HISS gives a vacancy of Si next to a vacancy of Si in 4H-SiC in P63mc (on the hexagonal site of Si and the quasi-cubic site of Si, net spin 6 μB at charge -2 and 5 μB at charge -3, in a metastable form at charge -2 and -3) (remark: the same atoms are lower as another defect; the pair isn't bound at some charges; from an extrapolated curve; such barriers missed their lab check, and real ones can be far lower) a classical capture barrier from the configuration-coordinate curves (electron capture at charge -2) of 0.04 eV. DD-r2SCAN predicts that the Mo interstitial in monoclinic HfO$_{2}$ in P2$_{1}$/c, #14 (total spin moment of 1 μB in the +3 charge state and 2 μB in the +2 charge state, with a metastable structure in the +3 charge state) (remark: such barriers missed their lab check, and real ones can be far lower) has a classical capture barrier from the configuration-coordinate curves (electron capture at charge +3) of 1.97 eV and a Marcus capture barrier (electron capture at charge +3) of 1.81 eV.